Simulation summary

Q: What does r2SCAN meta-GGA give for theta-TaN in P-6m2, hexagonal (along: 0 0 1)?
A: The ideal strength under tension parallel to c is 120.8 GPa and the tensile strain at maximum stress is 32 %.

Q: What does r2SCAN meta-GGA give for HfN in P6_3/mmc, hexagonal (along: 0 0 1)?
A: The ideal strength under tension parallel to c is 101.6 GPa and the tensile strain at maximum stress is 36 %.

Task: estimate the r2SCAN meta-GGA result for Nb5O6 in P4/mmm, tetragonal (along: 0 0 1).
Answer: ideal strength under tension parallel to c 50.3 GPa and tensile strain at maximum stress 20 %